Simulation summary

When Si migration along B–Si³⁺–O at the Si(001)/SiO2 interface (B substituting for Si⁰, model A, entry 25, d(Si–Si) = 2.34 Å, ∠Si–O–Si = 140°) is calculated with HSE06 (VASP, on relaxed structures), the total-energy change for the migration step is -0.742 eV and the energy barrier for the hop is 0.97 eV. When Na migration along Si²⁺-O-Si⁴⁺ at the Si(001)/SiO2 interface (model A, across site 3, Si-O-Si angle 126°) is calculated with PET-MAD (a learned potential), the form. energy w.r.t. the atom in c-Si is -3.59 eV and the energy barrier for the hop is 2.10 eV. When a (10-13) GB in Ru modeled in a 2-fold cell with its tight site left vacant is calculated with PET-MAD (a learned potential), the segregation energy normalized by the number of defects is -0.114 eV, the GB energy is 1.39 J m⁻² and the excess volume per unit area is 0.335 angstrom. When a 2-fold supercell of the (10-12) ruthenium grain boundary with carbon in interstice 1 and the host atom removed from the spacious site is calculated with PET-MAD (a learned potential), the segregation energy normalized by the number of defects is -0.352 eV, the GB energy is 1.46 J m⁻² and the excess volume per unit area is 0.564 angstrom.